According to PBE, NbTi3Si4 in Pmmm, orthorhombic has a cell parameter a of 3.587 Å, a b-axis lattice constant of 4.410 Å and a c lattice constant of 7.580 Å.
According to PBE, Cs3OCl in P63/mmc has an ε∞ (isotropic average) of 3.132 and a directionally averaged long-wavelength refractive index of 1.770.
According to rev-vdW-DF2, 2H-TaS2 (remark: doubtful) has a density of electronic states g(E) within roughly 0.4 eV on either side of the Fermi level of 0.615 states/eV per atom.
At the PBE level, Zn3Se2S in Imm2, orthorhombic shows a calculated largest gap near EF of 1.348 eV and a calculated occupied-unoccupied gap of 1.348 eV.
At the PBE level, a (001) slab of bcc Fe (18.4 Å film) shows a magnetic moment per atom of 2.36 Bohr magnetons per atom.
According to PBE, ordered Hg0.5Zn0.25Cd0.25Te in I-42m, tetragonal has a ρ_calc of 6.551 g/cm³, an average nearest-neighbor distance of 2.754 Å, a cell parameter a of 6.514 Å, a c lattice constant of 13.02 Å, an average distance between Zn and its 4 nearest neighbours of 2.685 Å and an average distance between Cd and its 4 nearest neighbours of 2.864 Å.
According to PBEsol, the (110) surface of rock-salt ZnO in Fm-3m (10.7 Å film) (remark: doubtful: it includes the strain energy of another functional's geometry) has a surface energy of 1.62 J m⁻².
According to LDA, Hf3SSe5 in R3, rhombohedral has an electron effective mass m* of 0.45 m0.
At the PBEsol level, Fe substituting for Nb in NbMoSe4 in Pmma (25% Fe) shows a density of electronic states g(E) within roughly 0.4 eV on either side of the Fermi level of 0.442 states/eV per atom, a spin polarisation near the Fermi level of 13.06 %, a net magnetic moment of the simulation cell (spin only) of 0.654 μB and a largest on-site spin moment of 0.931 μB.
At the LDA level, ordered Na0.5Li0.5Ta0.5Nb0.5O3 in R3, rhombohedral (remark: doubtful: it includes the strain energy of another functional's geometry) shows an E_form of -2.88 eV/atom.
According to PBE, FeRh2Sb in I4/mmm, tetragonal has a density of electronic states g(E) within roughly 0.2 eV on either side of the Fermi level of 0.733 states/eV per atom, an average vF of 3.191 10⁵ m/s, a spin polarisation near the Fermi level of -50.29 % and a largest on-site spin moment of 2.901 μB.
At the PBE level, a (0001) slab of ilmenite NiTiO3 (4.6 Å film) shows an electron affinity χ of 2.23 eV.
According to PBEsol, a (110) slab of 3C-SiC in F-43m, cubic (7.7 Å film, hydrogen-capped) has a centre-to-centre vertical distance between the film's highest and lowest atoms other than hydrogen of 6.149 Å and a minimum pair distance r_min (H atoms omitted) of 1.871 Å.
At the PBE level, a neutral Cu vacancy (next to 9 Cu and 3 P) in Cu3P in P-3c1 (24-atom cell, P-rich) shows a defect formation enthalpy ΔHf of -0.11 eV.
At the WC level, a (001) slab of rutile-type MgF2 (4.6 Å film) (remark: doubtful: it includes the strain energy of another functional's geometry) shows a surface energy of 1.08 J m⁻².
At the rSCAN level, AgAuPdSn in Pmn21 shows a density of electronic states g(E) within roughly 0.2 eV on either side of the Fermi level of 0.377 states/eV per atom.